Simulation summary

1. monoclinic gallia, Ce dopant on a Ga site, on the 4i site with 6 O neighbours at a mean 2.00 Å: DFT-r2SCAN Ce–O nearest-neighbour bond length for charge +1 2.16 Å, displacement of Ce from the lattice site in charge state +1 0.22 Å
2. rutile (titania), Ce dopant on a Ti site: DFT-r2SCAN Ce–O nearest-neighbour bond length for charge +2 2.07 Å, displacement of Ce from the lattice site in charge state +2 0.56 Å